## an O vacancy near the interface of orthorhombic Hf0.5Zr0.5O2(100) on amorphous SiO2, 5.8 Å into the amorphous SiO2 from interface 2, at a site bonded to 2 Si
HSE06 hybrid DFT results
remark: one site in one model; shallow levels aren't counted
most stable charge state for E<sub>F</sub> at the valence band maximum of orthorhombic Hf<sub>0.5</sub>Zr<sub>0.5</sub>O<sub>2</sub>: 2 e
equilibrium defect charge state for E<sub>F</sub> at the orthorhombic Hf<sub>0.5</sub>Zr<sub>0.5</sub>O<sub>2</sub> CBM: 0.00 e

## interstitial-type H defect near the interface of an orthorhombic Hf<sub>0.5</sub>Zr<sub>0.5</sub>O<sub>2</sub>(100) layer on non-crystalline Al<sub>2</sub>O<sub>3</sub>, 2.5 Å into the amorphous Al2O3 from interface 2, bonded to 1 O at charge +1, bonded to 2 Al at charge -1
HSE06 hybrid DFT results
remark: one site in one model; shallow levels aren't counted
most stable charge state for E<sub>F</sub> at the valence band maximum of orthorhombic Hf<sub>0.5</sub>Zr<sub>0.5</sub>O<sub>2</sub>: 1 e
equilibrium defect charge state for E<sub>F</sub> at the orthorhombic Hf<sub>0.5</sub>Zr<sub>0.5</sub>O<sub>2</sub> CBM: -1 e